formula	space group	system	method	remark	result
zircon-type HfSiO$_4$	-	migration of the F$_{\mathrm{O}}$–Va$_{\mathrm{O}}$ pair, singly positive	r2SCAN	this method missed its lab check	migration energy for three-dimensional diffusion 4.23 eV
rutile GeO$_2$	-	migration of the Si$_{\mathrm{Ge}}$–Va$_{\mathrm{Ge}}$ pair, net charge -4	HSE06	-	migration energy barrier along the [0 0 1] direction 2.67 eV; energy at the top of the highest solute-atom jump 1.82 eV
monoclinic HfO$_2$	-	migration of the Y$_{\mathrm{Hf}}$–Va$_{\mathrm{Hf}}$ pair, net charge -5	RPA+ on r²SCAN's orbitals	The guest and the vacancy have formal charges of one sign, so they may repel, and be kept together only by the definition; this method missed its lab check	diffusion barrier along [0 0 1] 2.59 eV
4H-SiC	-	diffusion of interstitial As, singly positive, unpaired electrons: 2	r2SCAN	If the spin changes on the way, to 0 unpaired electrons, the barrier in HSE06 could be as low as 3.06 eV; this method missed its lab check	migration energy barrier E$_m$ within the (0 0 1) plane 3.22 eV
HfZrO4	P-1	O migration by the vacancy mechanism, charge: -2, path: the easiest	HSE06 on a learned potential's paths	-	migration barrier E$_m$ 0.93 eV
bulk 2H-WS$_2$	-	diffusion of interstitial N, net charge 0, unpaired electrons: 1	HSE06	this method missed its lab check	migration energy barrier E$_m$ within the (0 0 1) plane 2.76 eV
BaHfSi₃O₉	P6̄c2, #188	Baᵢ diffusion, ion charge: 2, path: the easiest	HSE06 on a learned potential's paths	-	migration barrier E$_m$ 2.69 eV
diamond-cubic Ge	-	diffusion of interstitial Mn, doubly positive, unpaired electrons: 5	r2SCAN	-	migration barrier in all three dimensions 0.50 eV
zinc blende AlAs	-	diffusion of interstitial C, doubly negative	HSE06	-	migration barrier in all three dimensions 1.02 eV
SiGe	-	B migration by the interstitial mechanism, ordered zinc-blende, charge +1	r2SCAN	-	migration energy for three-dimensional diffusion 0.67 eV
La2O3	P-3m1	Y migration by the vacancy mechanism, hexagonal, on La's site, paired with a vacancy of La, charge -3	r2SCAN	-	2D migration barrier in the (0 0 1) plane 1.92 eV; energy at the top of the highest solute-atom jump 1.92 eV; upper limit of the migration energy for three-dimensional diffusion 2.08 eV
monoclinic ZrO$_2$	-	diffusion of interstitial As, singly negative	r2SCAN	-	2D migration barrier in the (1 0 0) plane 1.74 eV; upper limit of the migration energy for three-dimensional diffusion 2.63 eV